Calculated properties

Ni2Sc2Sn [Immm] by r²SCAN => plasma frequency 3.81 eV, rms Fermi velocity 3.89 ×10⁵ m/s, resistivity times mean free path 15.1 ×10⁻¹⁶ Ω m², lowest plasma frequency 2.20 eV, highest plasma frequency 4.78 eV, resistivity times mean free path along best axis 10.1 ×10⁻¹⁶ Ω m²